Calculated properties

compound  system  theory  remark  ν_O-H (harmonic) [1/cm]  O-H bond length [Å]  QB(H) [e]
H interstitial in amorphous In-Hf-O (In:Hf = 5:1)  +1 charge state, OH with O bonded to In×3 (2.18/2.32/2.33 Å), d(H···O) = 1.68 Å to the next O  r²SCAN  a learned potential made the glass; this method's wavenumbers just missed their lab check  3158  0.993  0.60